Simulation summary

[vdW-DF3-opt2] ordered Ba0.5Sr0.5Ga (C2) (remark: doubtful: it includes the strain energy of another functional's geometry): energy per atom referenced to the Cmcm atomic arrangement = 3.003 meV atom⁻¹